DFT results

Compound; Space group; Case; Method; Ionization potential (IP) [eV]
monoclinic Cs1 H4 N1 O1; P2₁/c, #14; (001) face, terminated by H (out of CsH₂) over O, O, H, CsH (out of CsH₂), H, N, H, 2 H, Cs, H, N, N, H, Cs, 2 H, H, N, H and CsH₂, from the bulk band edges; r2SCAN+rVV10; 5.00